DFT results

intermetallic U2Zr in P6/mmm | LAK | formation energy 0.1 eV/atom
anti-ThCr2Si2-type BiLa2O2 | PBEsol | volume 23 Å³/atom
TiSn2S2Te2Se2 in C2/m | HSE06+D3(BJ) | calculated band gap 0.0 eV
titanium vanadium nitride Ti3V2N4 in C2/m, at 8 GPa | r2SCAN | lattice constant a 9.666 Å | lattice constant b 2.919 Å | lattice constant c 7.303 Å | density 5.745 g/cm³ | mean distance to the nearest neighbour 2.010 Å | shortest distance from V to its first shell of neighbours 1.952 Å
BiSbOTe2 in Cmc2_1 | r2SCAN | density 7.075 g/cm³ | mean distance to the nearest neighbour 2.539 Å | lattice constant a 4.090 Å | lattice constant b 16.49 Å | lattice constant c 8.381 Å | mean distance from the Te site to its first shell of neighbours 3.189 Å
W3S4Se2 in P3m1 | LAK (remark: doubtful: it includes the strain energy of another functional's geometry) | formation energy -0.7 eV/atom
Ta4Se3S5 in R3m | rVV10 (remark: without LO-TO splitting) | highest zone-center phonon frequency 344 cm-1
indium bismuth phosphide In2BiP in P-4m2 | HSE06 | formation energy -0.1 eV/atom
CS2 in P42/mnm, at 4 GPa | SevenNet-0+D3(BJ) (machine-learned potential) (remark: doubtful: it relaxed to a cell whose proportions differ from the given one's by over 8%) | volume 20 Å³/atom
La3Ni2N6 in I4/mmm | PET-OMat-S (machine-learned potential) | lowest optical phonon at the zone centre (negative if imaginary) 76.67 cm⁻¹
strontium titanium osmium oxide Sr2TiOsO6 in Fm-3m | SCAN+rVV10 | density of states within about 0.2 eV of the Fermi level 0.502 states/eV per atom
intermetallic PdNi4 in C2/m | r2SCAN | density of states within about 0.2 eV of the Fermi level 1.294 states/eV per atom | spin polarisation near the Fermi level -78.78 % | largest spin moment on one atom 0.801 μB
Na2PbI4 in Imma | BEEF-vdW | formation energy -1.2 eV/atom
intermetallic Co3Rh5 in P4/mmm | HSE06 (remark: doubtful: it includes the strain energy of another functional's geometry) | formation energy -0.1 eV/atom
PbGe3S2Te2 in R-3m | PBEsol (remark: doubtful: the gap is so narrow that the bands may be inverted) | mean electron effective mass 0.11 m_e
bismuth trisulfide in R-3m, at 2 GPa | r2SCAN | lattice constant a 3.912 Å | lattice constant c 26.72 Å | density 7.234 g/cm³ | mean distance to the nearest neighbour 2.736 Å | mean distance from the S site to its 6 nearest neighbours 2.735 Å; vs expt.: Bi2S3 (bismuthinite, Pnma) at ambient pressure: density = 6.78 g/cm³ (natural mineral)
Be3Hg2S4Se in I-4m2 | PBEsol | volume 19 Å³/atom
intermetallic ScPtCuZn in F-43m | r2SCAN+SOC | density of states within about 0.2 eV of the Fermi level 0.480 states/eV per atom | mean Fermi velocity 6.260 10⁵ m/s
sodium indium bromide NaIn2Br3 in C2/c, C2 order with 56% unlike pairs | SevenNet-l3i5 (machine-learned potential) | transverse speed of sound in a polycrystal 1.147 km/s | elastic Debye temperature 116.5 K
MnCsOSe in P4/nmm, on the lattice of TlMnOSe | PBEsol+U+SOC | net magnetic moment 1.0 μB/atom
nickel antimonate in Cmmm | HSE06 | net magnetic moment 0.2 μB/atom
intermetallic TbPd4Au in F-43m | HSE06 | net magnetic moment 1.0 μB/atom
intermetallic Ti3Sn in Pm-3m | LDA | volume 17 Å³/atom
intermetallic NiIn5 in I4/mcm | LDA (remark: doubtful: it includes the strain energy of another functional's geometry) | energy relative to the Pmma structure 15.11 meV/atom